DFT results

## W_Co at the Σ11 (113)[1$\bar{1}$0] symmetric tilt grain boundary in CaF2-type CoSi$_{2}$, most stable site, one solute atom per 0.94 nm²
r2SCAN results
distance between the tungsten solute and its closest silicon neighbor: 2.48 Å
distance between the tungsten solute and its closest cobalt neighbor: 2.77 Å
Bader charge on the W solute atom: 0.10 e
Hirshfeld magnetic moment of the W solute: 0.00 μB
atomic volume of the W solute (Voronoi): 13.8 Å³